First-principles data

Zr4WN5 (R-3m) by DFT (PBEsol) → formation energy per atom -1.58 eV atom⁻¹